Calculated properties

Formula & Symmetry & Theory & Average nearest-neighbor distance at the 4-coordinate Sc site [angstrom] \\
\hline
monoclinic ordered Sc0.25Al0.75N & #6 & DFT-PBEsol & 2.055 \\